1. post-reactive complex for RhCl(CO)2 + Si2H6 → RhH(CO)2 + SiH3SiH2Cl (ligand exchange, gas phase), spin multiplicity 1: ωB97X-D3(BJ) Rh-Cl internuclear distance for the bond broken in going from reactants to products 3.44 Å, MBO(Rh–Cl) for the bond broken during the reaction 0.06, Si-H internuclear distance for the bond broken in going from reactants to products 2.47 Å, MBO(Si–H) for the bond broken during the reaction 0.09, Rh–H distance (bond formed in the reaction) 1.59 Å, Mayer bond order for the rhodium–hydrogen bond established in the course of the reaction 0.76
2. unsupported (110) thin film of fluorite-structured CeO2 (Fm-3m) with 8 cation layers, O adatoms bound as peroxide, 2 per 42 Å² on each surface: r2SCAN+rVV10 (remark: not checked against measurements) mean bond length in cation plane 1 from each surface, averaged over both sides 2.290 Å, mean bond length in cation plane 2 from each surface, averaged over both sides 2.365 Å, mean bond length in cation plane 3 from each surface, averaged over both sides 2.348 Å, mean bond length in cation plane 4 from each surface, averaged over both sides 2.349 Å
3. gas-phase reaction MoF5(SMe) → MoF5 + SMe: a collision-limit estimate on ωB97M(2)//PBE0-D3(BJ) (remark: not checked against measurements) log10 of the upper-bound first-order rate constant (s⁻¹) in the high-pressure limit at 200 °C 4.1, log10 of the upper-bound first-order rate constant (s⁻¹) in the high-pressure limit at 300 °C 6.7, log10 of the upper-bound first-order rate constant (s⁻¹) in the high-pressure limit at 400 °C 8.5
4. low-density amorphous InGaZnO4 (5.24 g/cm³), Zn atom (bonded to 4 O at 1.95 to 2.08 Å), quenched structure 6, no defects: r2SCAN with semicore states (remark: such values missed their lab check; a learned potential made the glass) ⁶⁷Zn quadrupole coupling constant (C_Q) -19.2 MHz
5. the reaction Si3H8* + Cl* → SiH3SiH2SiH2* + HCl* on Si-terminated NiSi2(111): harmonic transition-state theory on optB88-vdW//rev-vdW-DF2 (remark: the same calculation in rev-vdW-DF2 missed its lab check on barriers) log10 of the forward reaction rate per site in s⁻¹ at unit coverages and 200 °C -3.2, log10 of the forward reaction rate per site in s⁻¹ at unit coverages and 300 °C -0.4, log10 of the forward reaction rate per site in s⁻¹ at unit coverages and 400 °C 1.5, log10 of the backward rate constant in site⁻¹ s⁻¹ at 300 °C and unit coverages 5.2
6. the gas-phase dissociation WOF4(AsH3) → WOF4 + AsH3: B2GP-PLYP-D3(BJ)//ωB97X-D3(BJ) (remark: not checked against measurements) bond dissociation energy at 0 K 0.49 eV
7. gas-phase ion-pair formation e⁻ + Hf(NH2)(NMe2)2 → Hf(NH2)(NMe2)⁺ + NMe2⁻ + e⁻: ωB97M-V//ωB97X-D3(BJ) (remark: not checked against measurements) 0 K thermochemical threshold energy 9.34 eV
8. CH2CN(ads) on CoAl(110) with Al/Co termination: rev-vdW-DF2 minimum adsorbate–surface C–Co distance 1.92 Å, minimum adsorbate–surface C–Al distance 2.39 Å, minimum adsorbate–surface N–Al distance 1.88 Å, minimum adsorbate–surface N–Co distance 1.93 Å, carbon–hydrogen bond length in the adsorbate 1.09 Å, d(C–C) in the adsorbate 1.35 Å